Calculated properties

[RPBE//r²SCAN+rVV10] I-covered InP(110) at a coverage of 12.2 I atoms/nm², starting from the clean surface, removal of one surface atom as InI(g), surface area of 1.47 nm² per cell (remark: not checked against measurements; a lower structure may exist; a rebuilt layer, which a real surface needn't reach; an upper bound): lowest removal energy found among the sites, with any ligands supplied by the surface = 0.06 eV
[r²SCAN+rVV10] TiO2-terminated (001) surface of tetragonal SrTiO3, bare before adsorbing 9.9 HF per nm², removal of one surface atom as H2O(g), surface area of 1.21 nm² per cell (remark: not checked against measurements; a rebuilt layer, which a real surface needn't reach; an upper bound): lowest removal energy found among the sites, with any ligands supplied by the surface = 0.53 eV
[HSE06//r²SCAN+rVV10] clean (110) surface of rutile-phase SnO2 following HBr adsorption to a coverage of 2.3 molecules/nm², removal of one surface atom as H2O(g), surface area of 1.29 nm² per cell (remark: not checked against measurements; an upper bound; sensitive to the slab's thickness): lowest removal energy found among the sites, with any ligands supplied by the surface = 3.42 eV
[RPBE//r²SCAN+rVV10] H-terminated 4H-SiC(000-1), one H per top C atom, removal of one surface atom as Si(g), surface area of 0.98 nm² per cell (remark: not checked against measurements; an upper bound; on the hexagonally stacked one of this polytype's two terraces): lowest removal energy found among the sites, with any ligands supplied by the surface = 11.65 eV